Computed values

| Formula | Symmetry | Functional | Shortest distance from Pd to its first shell of neighbours [Å] | Longest distance from Pd to its first shell of neighbours [Å] |
|---|---|---|---|---|
| Ag2PdSn | Pm | PBE | 2.853 | 3.109 |
| Fe3PdNi2 | C2/m | PBEsol | 2.566 | 2.600 |
| Pd2CoNiO4 | P2/m | PBEsol | 1.975 | 1.981 |
| TiPdPt2Si3Ge | Pm | PBEsol | 2.420 | 3.003 |
| ZrTi2PdSi4 | Pm | PBEsol | 2.450 | 2.784 |
| PtPdNi2Si4 | Pm | LDA | 2.412 | 2.836 |
| Rb4Pd3Ni3S8 | C2 | r2SCAN | 2.342 | 2.366 |
| PdAuSn6Bi2 | P2 | PBEsol | 2.760 | 2.876 |